Li2BeSiTe4 (Ama2) | SevenNet-0 (machine-learned potential) | ΔH_f -0.4 eV per atom
CaAl2Sb (P4/mmm) | SevenNet-l3i5 (machine-learned potential) | ΔH_f -0.3 eV per atom
Ge3Si5C8 (#156) | rev-vdW-DF2 | ΔH_f 0.5 eV per atom
CoIn2 (#225) | AM05 | ΔH_f 0.1 eV per atom
Cd3Zn2Te5 (#8) | MS-PBEl (remark: doubtful: it includes the strain energy of another functional's geometry) | ΔH_f -0.4 eV per atom
HfIrSn (#189) | DFT (r2SCAN) | ΔH_f -0.8 eV per atom
Mg2Zn3S2O3 (#1) | MACE-MPA-0 (machine-learned potential) | ΔH_f -1.6 eV per atom
Al3B4P5As2 (#44) | DFT (r2SCAN) | ΔH_f -0.3 eV per atom
Cr2Nb2C3 (#12) | rMS-RPBEl (remark: doubtful: it includes the strain energy of another functional's geometry) | ΔH_f -0.3 eV per atom
Al2In2NPAs2 (#5) | DFT-PBEsol | ΔH_f -0.3 eV per atom
Cs2LuScS4 (R-3m) | SevenNet-0 (machine-learned potential) | ΔH_f -1.8 eV per atom
CdZn3S2Te2 (#160) | DFT (r2SCAN) | ΔH_f -0.6 eV per atom